Computed values

ωB97M-V//ωB97X-D3(BJ) run on gaseous SbF5, name: antimony pentafluoride finished: F 2p share of the orbital emptied by vertical ionization = 100 %, root-mean-square radius of the orbital emptied by vertical ionization = 1.9 Å
ωB97M-V//ωB97X-D3(BJ) run on gaseous ZrF4, name: zirconium tetrafluoride finished: F 2p share of the orbital emptied by vertical ionization = 99 %, root-mean-square radius of the orbital emptied by vertical ionization = 1.9 Å
ωB97M-V//ωB97X-D3(BJ) run on gaseous PbF3, name: lead trifluoride finished: F 2p share of the orbital emptied by vertical ionization = 47 %, Pb 6s share of the orbital emptied by vertical ionization = 38 %, Pb 6p share of the orbital emptied by vertical ionization = 11 %, root-mean-square radius of the orbital emptied by vertical ionization = 1.8 Å
ωB97M-V//ωB97X-D3(BJ) run on gaseous AgF2, name: silver difluoride finished: F 2p share of the orbital emptied by vertical ionization = 80 %, Ag 4d share of the orbital emptied by vertical ionization = 19 %, root-mean-square radius of the orbital emptied by vertical ionization = 1.9 Å
ωB97M-V//ωB97X-D3(BJ) run on gaseous Ti(CF3)(OMe)3, name: trimethoxo(trifluoromethyl)titanium finished: F 2p share of the orbital emptied by vertical ionization = 37 %, C 2p share of the orbital emptied by vertical ionization = 23 %, Ti 3d share of the orbital emptied by vertical ionization = 17 %, C 2s share of the orbital emptied by vertical ionization = 12 %, share of the orbital emptied by vertical ionization that lies outside the free atoms' occupied shells = 5 %, root-mean-square radius of the orbital emptied by vertical ionization = 1.5 Å
ωB97M-V//ωB97X-D3(BJ) run on gaseous C6F14, name: perfluorohexane finished: F 2p share of the orbital emptied by vertical ionization = 55 %, C 2p share of the orbital emptied by vertical ionization = 40 %, root-mean-square radius of the orbital emptied by vertical ionization = 2.3 Å
ωB97M-V//ωB97X-D3(BJ) run on gaseous GeF4, name: germanium tetrafluoride finished: F 2p share of the orbital emptied by vertical ionization = 100 %, root-mean-square radius of the orbital emptied by vertical ionization = 1.8 Å